ωB97M-V//ωB97X-D3(BJ) gives the reaction RuFCl(g) → RuCl(g) + F(g) (remark: not checked against measurements) a bond dissociation energy at 0 K of 4.72 eV.

optB88-vdW//r2SCAN+rVV10 predicts that an inhibitor layer of tris(dimethylamino)(methyl)silane (bound by SiMe(NMe2)3 → SiC7H20N3* + ½ H2) on bare Cu(111) (1.48 nm² cell) (remark: r2SCAN+rVV10 missed its lab check on layers' densities and losses; this layer may not form) has a reaction energy per molecule for raising the grafting density from 0 to 0.7 nm⁻² of 0.15 eV and a reaction energy per molecule for raising the grafting density from 0.7 to 1.3 nm⁻² of -0.67 eV.

r2SCAN+rVV10//rev-vdW-DF2 gives the reaction AlHF2* → AlHF* + F* on Al-terminated RuAl(100) (remark: the same calculation in rev-vdW-DF2 missed its lab check) an Ea from the adsorbed reactant of 1.21 eV and a transition-state energy referenced to the vapor-phase reactant of -1.53 eV.

hybrid DFT (HSE06) predicts that Co migration by the interstitial mechanism in C (space group Fd-3m) (path: the lowest for long-range travel, charge +1) (remark: a rival form or path lies close; the same calculation in r2SCAN missed its lab check) has a lowest principal component of the activation elastic dipole tensor, transition state minus the orientation average of the ground state (positive if the crystal expands) of -15.2 eV, a ΔP2 (ΔP1 ≤ ΔP2 ≤ ΔP3), principal values of the saddle-point elastic dipole minus the orientation-averaged ground-state dipole, positive = expansive of 14.2 eV and a max. principal value of the migration dipole tensor, transition state minus orientational average of the ground state (> 0 for expansion) of 16.3 eV.

r2SCAN+rVV10//rev-vdW-DF2 gives CH3N adsorbed on Si/Ti-terminated C54-TiSi2(131) (axes a < b < c) (remark: the same calculation in rev-vdW-DF2 missed its lab check) a ΔE_form with CH4, NH3 and H2 gases as the energy reference of -0.33 eV.

binary-encounter-Bethe (BEB) theory on Hartree-Fock orbitals with an ωB97M-V threshold gives gaseous SbMe2 (name: dimethylantimony) (remark: not checked against measurements) an electron-impact total ionization cross section (TICS) at 50 eV of 10.9 Å², an electron-impact total ionization cross section (TICS) at 70 eV of 11.0 Å², an electron-impact total ionization cross section (TICS) at 100 eV of 10.3 Å², an electron-impact total ionization cross section (TICS) at 200 eV of 7.68 Å², an electron-impact total ionization cross section (TICS) at 500 eV of 4.31 Å² and an electron-impact total ionization cross section (TICS) at 1000 eV of 2.56 Å².

DFT (PBEsol) predicts that amorphous solid Al3Li (melt-quenched) (remark: a learned potential made the glass) has a typical nearest Li–Li distance of 2.84 Å, a typical Li→Al NN distance of 2.73 Å and a typical nearest Al–Al distance of 2.68 Å.

r2SCAN+rVV10 predicts that (Zn, Si)-codoped w-GaN with Zn on 12.5% and Si on 12.5% of cation sites (stress-free, one quasi-random Ga36Zn6Si6N48 cell, single domain) (remark: not checked against measurements) has a stiffness tensor element c11 of 356 GPa, a stiffness tensor element c12 of 135 GPa, a stiffness tensor element c13 of 101 GPa, a stiffness tensor element c33 of 393 GPa and a stiffness tensor element c44 of 94 GPa.

ωB97M-V//r2SCAN+rVV10 predicts that SiMe2Cl2 adsorbed on α-cristobalite SiO2(101) with 2.4 OSiMe3 and 2.4 OH per nm² (coverage 0.61 per nm², intact) (remark: not checked against measurements; one of several forms of this termination) has a binding energy to the surface (negative if bound) of -0.50 eV.

B3LYP-D4/C-PCM predicts that the second transition state in the aqueous cleavage of the Si-C bond of SiF3-CH3 (a cluster model of a low-k organosilicate) by water (helped by ethylenediamine) (3 further explicit waters, etchant at 1 mol/L, associative path; at this point: Si-O forms and H transfer) has an interatomic distance r(Si-C) for the bond to the departing group of 1.910 Å, an imaginary frequency magnitude of 495 cm⁻¹, a Si-O distance (forming bond) of 1.961 Å and an angle between the incoming and leaving groups at the reaction center of 176 deg.

DD-PBE0 on r2SCAN+rVV10 geometries predicts that SrTiO3 (perovskite, 8 f.u. cell, 4 Ba in place of Sr) (one quasi-random cell, (001) film at -1% biaxial strain, space group P42mc) (remark: not checked against measurements; for one orientation of the dopants) has a computed band gap of 3.33 eV.

r2SCAN+rVV10//rev-vdW-DF2 predicts that BiI3-type VBr3 (remark: not checked against measurements; open d shells are described poorly without a U) has a Gibbs free energy of formation at 200 °C from solid V and Br2 gas at 1 bar (harmonic approximation) of -1.100 eV per atom, a Gibbs free energy of formation at 300 °C from solid V and Br2 gas at 1 bar (harmonic approximation) of -1.041 eV per atom and a Gibbs free energy of formation at 400 °C from solid V and Br2 gas at 1 bar (harmonic approximation) of -0.983 eV per atom.

r2SCAN+rVV10 predicts that a surface Hf atom (bonded to 6 O, and to N of the adsorbate; 3.2 Å below the adsorbate-free surface's top heavy atom) beside intact adsorbed HNMe2 on amorphous HfO2 with 6.7 OH per nm² (coverage 0.84 per nm²) (remark: one small patch, and a learned potential made the glass) has a shortest Hf–O bond of 2.02 Å, a length of the longest hafnium–oxygen bond of 2.26 Å and a substrate–adsorbate bond distance d(Hf–N) of 2.43 Å.

LAK on r2SCAN geometries predicts that an O atom (bonded to 2 In and 1 Zn at 1.94 to 2.16 Å) in amorphous InGaZnO4 of low density (5.24 g/cm³) (defect-free, quenched sample 4) (remark: such values missed their lab check; a learned potential made the glass) has a ¹⁷O quadrupolar coupling constant C_Q of 3.12 MHz.

r2SCAN + Boltzmann transport with a constant mean free path predicts that Sr3Ge2N2 (space group P21/m) (r2SCAN structure, axes b < a < c) (remark: this method missed its lab check; so anisotropic that a polycrystal's value can lie far from the mean; numerically unsure, as it hardly conducts in one direction) has a directional mean of the ordinary Hall coefficient for ωcτ ≪ 1 at 295 K (RH < 0 for electrons) of 2.22 ×10⁻¹⁰ m³/C.

r2SCAN-D4//ωB97X-D3(BJ) predicts that the encounter complex of PtCl2(CO) and CH3CH2I en route to the oxidative-addition product Pt(C2H5)Cl2I(CO) in the gas phase (singlet) (remark: not checked against measurements) has a 298 K enthalpy referenced to the isolated reactants of -119.2 kJ/mol.

PBEsol on rescaled r2SCAN geometries (VASP) predicts that nickel interstitial at an intrinsic-type stacking fault with (111) fault plane in Si (space group No. 227) (charge 0) (remark: not checked against measurements) has a segregation energy at the lowest-energy site in the fault (negative = bound) of -0.361 eV.

PBE0-D3(BJ) predicts that the gas-phase reaction SiH3(NsBu2) + H2O → SiH2(NsBu2)(OH) + H2 has a ΔH_rxn at 298 K of -89.4 kJ/mol and a reaction entropy change at 298 K, 1 bar of -44 J/(mol K).

transition-state theory on HSE06-D3(BJ)//r2SCAN+rVV10 gives the reaction Mo(CO)6 → Mo(CO)5* + CO at a full inhibitor layer of hexafluoroacetylacetone (enol) (bound by Hhfac + OH* → C5HO2F6* + H2O; 2.7 per nm²) on amorphous Al2O3 with 7.2 OH per nm² (1.11 nm² cell, gas at 10 Pa) (remark: not checked against measurements; from a constrained structure, not a true saddle; one patch of a glass that a learned potential made; the final products' energy is unknown; the slab has a lower form; with estimated vibrations) a log10(net TOF / s⁻¹) at 150 °C, without competing reactions of -89.4, a log10(net TOF / s⁻¹) at 250 °C, without competing reactions of -72.4 and a log10(net TOF / s⁻¹) at 350 °C, without competing reactions of -60.8.

HSE06 on r2SCAN geometries gives an In atom (with a share of the trapped electrons; neighbours O at 2.11, 2.14, 2.26 and 2.27 Å; nearest metal In at 3.11 Å; 1.75 Å from the defect) at an O vacancy holding one H (charge -1; as H on metal; the missing O was bonded to 4 In; nearest metals In at 1.7 Å, In at 1.9 Å, In at 2.2 Å, In at 3.1 Å and In at 3.7 Å) in amorphous In-Ga-Zn oxide (In:Ga:Zn = 10:1:1) (remark: such values missed their lab check, which had only other elements; a learned potential made the glass; it may ionize in a larger cell; metals trap two of the electrons, and in HSE06 such forms are almost never as stable as charge +1) a QCC C_Q for In-115 of 333 MHz and an asymmetry ηQ of the quadrupole coupling tensor of 0.76.

ωB97M-V/SMD//B3LYP-D4 predicts that the second intermediate in the aqueous cleavage of the Si-O bond of SiH-O at a corner of the cage Si4O6, whose other corners bear H (a cluster model of hydrogen silsesquioxane) by water (3 further explicit waters, in pure water, associative path; at this point: adduct) has a Wiberg bond index of the Si–O bond to the leaving group of 0.43, a charge of the central Si in Knizia's intrinsic atomic orbital scheme of 1.58 e and an IAO charge q(O) of the leaving atom of -1.02 e.

optB86b-vdW predicts that a sliding α-In2Se3 vdW bilayer (outer cation planes fourfold coordinated, initial stacking AbBcA BaCcB, final stacking AbBcA CbAaC) (under a vertical pressure of 1 GPa, sites lettered from the bottom, anions in capitals) (remark: not checked against measurements; a layer's own planes slip at some shifts, so it may keep its form only by symmetry) has an in-plane lattice parameter a constrained to the monolayer value of 4.047 Å, a Δ(V_vac,top − V_vac,bottom) of -80.6 mV and a switchable 2D polarisation (half the magnitude of the change in vertical dipole per unit area) of 0.357 pC/m.

r2SCAN + Boltzmann transport with electron-phonon scattering predicts that ScIr3B (space group Pm-3m) (remark: this method missed its lab check on Hall coefficients for a constant mean free path) has a low-field Hall coefficient R0 at T = 295 K of 0.668 ×10⁻¹⁰ m³/C and a phonon-limited Hall mobility μH at 295 K of 2.4 cm²/Vs.

r2SCAN+rVV10 predicts that anatase TiO2 co-doped with 1 Gd and 1 Ta on Ti sites per 8 formula units (lowest arrangement found, stress-free) (remark: this method missed its lab check; these methods wrongly put other TiO2 phases below rutile) has an energy relative to rutile of -25.4 meV per formula unit.